Formula	Space group	Functional	Result
MgRhAg	P3m1	r2SCAN meta-GGA	bare plasma frequency ω$_{pl}$ 4.25 eV; rms Fermi velocity ⟨v_F²⟩^(1/2) 4.96 ×10⁵ m/s; λ × ρ$_{0}$ 15.7 ×10⁻¹⁶ Ω m²; minimum plasma energy ħω_p 3.91 eV; ω$_{p}$,max 4.41 eV; ρ × λ (best axis) 15.5 ×10⁻¹⁶ Ω m²
Nb$_{4}$MoSb$_{4}$	I4/m	r2SCAN meta-GGA	bare plasma frequency ω$_{pl}$ 2.38 eV; rms Fermi velocity ⟨v_F²⟩^(1/2) 3.27 ×10⁵ m/s; λ × ρ$_{0}$ 31.0 ×10⁻¹⁶ Ω m²; minimum plasma energy ħω_p 1.64 eV; ω$_{p}$,max 2.67 eV; ρ × λ (best axis) 25.0 ×10⁻¹⁶ Ω m²
Y$_{2}$MgGa$_{9}$	P4/mmm	r2SCAN meta-GGA	bare plasma frequency ω$_{pl}$ 6.34 eV; rms Fermi velocity ⟨v_F²⟩^(1/2) 8.66 ×10⁵ m/s; λ × ρ$_{0}$ 11.3 ×10⁻¹⁶ Ω m²; minimum plasma energy ħω_p 5.84 eV; ω$_{p}$,max 6.58 eV; ρ × λ (best axis) 10.9 ×10⁻¹⁶ Ω m²
VCrRuGa	F$\bar{4}$3m	r2SCAN meta-GGA	bare plasma frequency ω$_{pl}$ 3.42 eV; rms Fermi velocity ⟨v_F²⟩^(1/2) 3.16 ×10⁵ m/s; λ × ρ$_{0}$ 14.9 ×10⁻¹⁶ Ω m²; current spin polarization -86 %
La$_{8}$Zn	I4/mmm	r2SCAN meta-GGA	bare plasma frequency ω$_{pl}$ 3.31 eV; rms Fermi velocity ⟨v_F²⟩^(1/2) 3.24 ×10⁵ m/s; λ × ρ$_{0}$ 15.5 ×10⁻¹⁶ Ω m²; minimum plasma energy ħω_p 3.00 eV; ω$_{p}$,max 3.87 eV; ρ × λ (best axis) 11.8 ×10⁻¹⁶ Ω m²
Pd4InAl3	R-3m	r2SCAN meta-GGA	bare plasma frequency ω$_{pl}$ 7.47 eV; rms Fermi velocity ⟨v_F²⟩^(1/2) 10.3 ×10⁵ m/s; λ × ρ$_{0}$ 9.29 ×10⁻¹⁶ Ω m²; minimum plasma energy ħω_p 7.08 eV; ω$_{p}$,max 7.66 eV; ρ × λ (best axis) 8.95 ×10⁻¹⁶ Ω m²
BaIrIn$_{4}$	Pmma	r2SCAN meta-GGA	bare plasma frequency ω$_{pl}$ 3.34 eV; rms Fermi velocity ⟨v_F²⟩^(1/2) 6.26 ×10⁵ m/s; λ × ρ$_{0}$ 28.9 ×10⁻¹⁶ Ω m²; minimum plasma energy ħω_p 2.79 eV; ω$_{p}$,max 4.00 eV; ρ × λ (best axis) 20.8 ×10⁻¹⁶ Ω m²
Pd$_{2}$SbTe	P$\bar{6}$m2	r2SCAN meta-GGA	bare plasma frequency ω$_{pl}$ 5.54 eV; rms Fermi velocity ⟨v_F²⟩^(1/2) 7.14 ×10⁵ m/s; λ × ρ$_{0}$ 12.2 ×10⁻¹⁶ Ω m²; minimum plasma energy ħω_p 5.35 eV; ω$_{p}$,max 5.63 eV; ρ × λ (best axis) 12.0 ×10⁻¹⁶ Ω m²
Sc10RuAl3	P63/mmc	r2SCAN meta-GGA	bare plasma frequency ω$_{pl}$ 1.62 eV; rms Fermi velocity ⟨v_F²⟩^(1/2) 1.81 ×10⁵ m/s; λ × ρ$_{0}$ 37.3 ×10⁻¹⁶ Ω m²; minimum plasma energy ħω_p 1.56 eV; ω$_{p}$,max 1.65 eV; ρ × λ (best axis) 35.8 ×10⁻¹⁶ Ω m²
Sc$_{6}$Zn$_{5}$Ge	Cmmm	r2SCAN meta-GGA	bare plasma frequency ω$_{pl}$ 2.92 eV; rms Fermi velocity ⟨v_F²⟩^(1/2) 2.71 ×10⁵ m/s; λ × ρ$_{0}$ 18.1 ×10⁻¹⁶ Ω m²; minimum plasma energy ħω_p 2.56 eV; ω$_{p}$,max 3.23 eV; ρ × λ (best axis) 16.0 ×10⁻¹⁶ Ω m²
TiGa6	P63/mmc	r2SCAN meta-GGA	bare plasma frequency ω$_{pl}$ 5.06 eV; rms Fermi velocity ⟨v_F²⟩^(1/2) 6.57 ×10⁵ m/s; λ × ρ$_{0}$ 14.1 ×10⁻¹⁶ Ω m²; minimum plasma energy ħω_p 3.86 eV; ω$_{p}$,max 5.56 eV; ρ × λ (best axis) 11.8 ×10⁻¹⁶ Ω m²
Pd7Cu2Ag3	Fmmm	r2SCAN meta-GGA	bare plasma frequency ω$_{pl}$ 5.10 eV; rms Fermi velocity ⟨v_F²⟩^(1/2) 5.61 ×10⁵ m/s; λ × ρ$_{0}$ 12.3 ×10⁻¹⁶ Ω m²; minimum plasma energy ħω_p 4.56 eV; ω$_{p}$,max 5.35 eV; ρ × λ (best axis) 10.3 ×10⁻¹⁶ Ω m²
Sc$_{4}$Au$_{2}$O	I4/mmm	r2SCAN meta-GGA	bare plasma frequency ω$_{pl}$ 2.96 eV; rms Fermi velocity ⟨v_F²⟩^(1/2) 2.60 ×10⁵ m/s; λ × ρ$_{0}$ 17.1 ×10⁻¹⁶ Ω m²; minimum plasma energy ħω_p 2.00 eV; ω$_{p}$,max 3.34 eV; ρ × λ (best axis) 14.1 ×10⁻¹⁶ Ω m²
Ba$_{2}$Sr$_{3}$LaTe$_{6}$	C2/m	r2SCAN+rVV10	bare plasma frequency ω$_{pl}$ 2.14 eV; rms Fermi velocity ⟨v_F²⟩^(1/2) 5.10 ×10⁵ m/s; λ × ρ$_{0}$ 56.0 ×10⁻¹⁶ Ω m²; minimum plasma energy ħω_p 1.85 eV; ω$_{p}$,max 2.34 eV; ρ × λ (best axis) 48.3 ×10⁻¹⁶ Ω m²
MgIrZn$_{4}$	P6/mmm	r2SCAN meta-GGA	bare plasma frequency ω$_{pl}$ 5.96 eV; rms Fermi velocity ⟨v_F²⟩^(1/2) 9.37 ×10⁵ m/s; λ × ρ$_{0}$ 13.1 ×10⁻¹⁶ Ω m²; minimum plasma energy ħω_p 4.76 eV; ω$_{p}$,max 6.48 eV; ρ × λ (best axis) 11.0 ×10⁻¹⁶ Ω m²
Y$_{2}$NiPt$_{4}$Al$_{3}$	P$\bar{4}$m2	r2SCAN meta-GGA	bare plasma frequency ω$_{pl}$ 3.91 eV; rms Fermi velocity ⟨v_F²⟩^(1/2) 4.58 ×10⁵ m/s; λ × ρ$_{0}$ 15.4 ×10⁻¹⁶ Ω m²; minimum plasma energy ħω_p 2.93 eV; ω$_{p}$,max 4.32 eV; ρ × λ (best axis) 12.9 ×10⁻¹⁶ Ω m²
Zr$_{2}$IrGa$_{8}$	P4/mmm	r2SCAN meta-GGA	bare plasma frequency ω$_{pl}$ 5.17 eV; rms Fermi velocity ⟨v_F²⟩^(1/2) 7.18 ×10⁵ m/s; λ × ρ$_{0}$ 14.2 ×10⁻¹⁶ Ω m²; minimum plasma energy ħω_p 3.78 eV; ω$_{p}$,max 5.74 eV; ρ × λ (best axis) 11.7 ×10⁻¹⁶ Ω m²
YAu$_{3}$Al	P2$_{1}$/m	r2SCAN meta-GGA	bare plasma frequency ω$_{pl}$ 4.21 eV; rms Fermi velocity ⟨v_F²⟩^(1/2) 6.10 ×10⁵ m/s; λ × ρ$_{0}$ 18.2 ×10⁻¹⁶ Ω m²; minimum plasma energy ħω_p 3.46 eV; ω$_{p}$,max 4.65 eV; ρ × λ (best axis) 14.8 ×10⁻¹⁶ Ω m²
MgMnPt2	I4/mmm	r2SCAN meta-GGA	bare plasma frequency ω$_{pl}$ 4.37 eV; rms Fermi velocity ⟨v_F²⟩^(1/2) 7.68 ×10⁵ m/s; λ × ρ$_{0}$ 20.6 ×10⁻¹⁶ Ω m²; minimum plasma energy ħω_p 3.98 eV; ω$_{p}$,max 5.06 eV; ρ × λ (best axis) 15.3 ×10⁻¹⁶ Ω m²
Cs$_{2}$KNiBr$_{6}$	P$\bar{3}$m1	r2SCAN+U+rVV10	bare plasma frequency ω$_{pl}$ 1.01 eV; rms Fermi velocity ⟨v_F²⟩^(1/2) 2.61 ×10⁵ m/s; λ × ρ$_{0}$ 128 ×10⁻¹⁶ Ω m²; minimum plasma energy ħω_p 0.05 eV; ω$_{p}$,max 1.24 eV; ρ × λ (best axis) 85.1 ×10⁻¹⁶ Ω m²
Zr8Co2Ru	C2/m	r2SCAN meta-GGA	bare plasma frequency ω$_{pl}$ 2.30 eV; rms Fermi velocity ⟨v_F²⟩^(1/2) 2.33 ×10⁵ m/s; λ × ρ$_{0}$ 24.2 ×10⁻¹⁶ Ω m²; minimum plasma energy ħω_p 1.83 eV; ω$_{p}$,max 2.70 eV; ρ × λ (best axis) 20.2 ×10⁻¹⁶ Ω m²
Ba$_{2}$AgGa$_{4}$Si$_{3}$	P$\bar{4}$m2	r2SCAN meta-GGA	bare plasma frequency ω$_{pl}$ 3.91 eV; rms Fermi velocity ⟨v_F²⟩^(1/2) 5.75 ×10⁵ m/s; λ × ρ$_{0}$ 22.1 ×10⁻¹⁶ Ω m²; minimum plasma energy ħω_p 1.49 eV; ω$_{p}$,max 4.67 eV; ρ × λ (best axis) 16.1 ×10⁻¹⁶ Ω m²
YPd2Al2	I4/mmm	r2SCAN meta-GGA	bare plasma frequency ω$_{pl}$ 6.31 eV; rms Fermi velocity ⟨v_F²⟩^(1/2) 7.27 ×10⁵ m/s; λ × ρ$_{0}$ 9.31 ×10⁻¹⁶ Ω m²; minimum plasma energy ħω_p 4.78 eV; ω$_{p}$,max 6.95 eV; ρ × λ (best axis) 7.53 ×10⁻¹⁶ Ω m²
AgAuTe$_{2}$S$_{2}$	P2/c	r2SCAN+rVV10	bare plasma frequency ω$_{pl}$ 0.62 eV; rms Fermi velocity ⟨v_F²⟩^(1/2) 3.06 ×10⁵ m/s; λ × ρ$_{0}$ 401 ×10⁻¹⁶ Ω m²; minimum plasma energy ħω_p 0.52 eV; ω$_{p}$,max 0.73 eV; ρ × λ (best axis) 318 ×10⁻¹⁶ Ω m²
BaAuGa2Si	Imm2	r2SCAN meta-GGA	bare plasma frequency ω$_{pl}$ 4.49 eV; rms Fermi velocity ⟨v_F²⟩^(1/2) 7.07 ×10⁵ m/s; λ × ρ$_{0}$ 18.2 ×10⁻¹⁶ Ω m²; minimum plasma energy ħω_p 3.48 eV; ω$_{p}$,max 4.95 eV; ρ × λ (best axis) 15.1 ×10⁻¹⁶ Ω m²
Zn7Ga	I4/mmm	r2SCAN meta-GGA	bare plasma frequency ω$_{pl}$ 10.99 eV; rms Fermi velocity ⟨v_F²⟩^(1/2) 15.5 ×10⁵ m/s; λ × ρ$_{0}$ 6.40 ×10⁻¹⁶ Ω m²; minimum plasma energy ħω_p 10.82 eV; ω$_{p}$,max 11.08 eV; ρ × λ (best axis) 6.34 ×10⁻¹⁶ Ω m²
Sc$_{2}$RhAg	P4/mmm	r2SCAN meta-GGA	bare plasma frequency ω$_{pl}$ 5.45 eV; rms Fermi velocity ⟨v_F²⟩^(1/2) 5.49 ×10⁵ m/s; λ × ρ$_{0}$ 9.65 ×10⁻¹⁶ Ω m²; minimum plasma energy ħω_p 5.18 eV; ω$_{p}$,max 5.95 eV; ρ × λ (best axis) 8.58 ×10⁻¹⁶ Ω m²
Y$_{3}$Pd$_{4}$Al$_{7}$	C2/m	r2SCAN meta-GGA	bare plasma frequency ω$_{pl}$ 3.51 eV; rms Fermi velocity ⟨v_F²⟩^(1/2) 4.31 ×10⁵ m/s; λ × ρ$_{0}$ 18.7 ×10⁻¹⁶ Ω m²; minimum plasma energy ħω_p 2.28 eV; ω$_{p}$,max 4.73 eV; ρ × λ (best axis) 10.8 ×10⁻¹⁶ Ω m²
Hf$_{4}$ZrN$_{4}$	I4/m	r2SCAN meta-GGA	bare plasma frequency ω$_{pl}$ 4.47 eV; rms Fermi velocity ⟨v_F²⟩^(1/2) 4.93 ×10⁵ m/s; λ × ρ$_{0}$ 13.3 ×10⁻¹⁶ Ω m²; minimum plasma energy ħω_p 4.08 eV; ω$_{p}$,max 4.66 eV; ρ × λ (best axis) 12.4 ×10⁻¹⁶ Ω m²
Zr$_{5}$Ru$_{4}$Al	P4/mmm	r2SCAN meta-GGA	bare plasma frequency ω$_{pl}$ 2.43 eV; rms Fermi velocity ⟨v_F²⟩^(1/2) 2.96 ×10⁵ m/s; λ × ρ$_{0}$ 27.4 ×10⁻¹⁶ Ω m²; minimum plasma energy ħω_p 1.78 eV; ω$_{p}$,max 2.70 eV; ρ × λ (best axis) 23.9 ×10⁻¹⁶ Ω m²
Hf$_{3}$Ni$_{12}$Ga	P4/mmm	r2SCAN meta-GGA	bare plasma frequency ω$_{pl}$ 2.12 eV; rms Fermi velocity ⟨v_F²⟩^(1/2) 2.25 ×10⁵ m/s; λ × ρ$_{0}$ 36.0 ×10⁻¹⁶ Ω m²; minimum plasma energy ħω_p 1.78 eV; ω$_{p}$,max 2.27 eV; ρ × λ (best axis) 30.4 ×10⁻¹⁶ Ω m²
LaMnSi$_{2}$	Pnma	r2SCAN meta-GGA	bare plasma frequency ω$_{pl}$ 1.63 eV; rms Fermi velocity ⟨v_F²⟩^(1/2) 2.15 ×10⁵ m/s; λ × ρ$_{0}$ 42.6 ×10⁻¹⁶ Ω m²; minimum plasma energy ħω_p 1.43 eV; ω$_{p}$,max 1.94 eV; ρ × λ (best axis) 32.0 ×10⁻¹⁶ Ω m²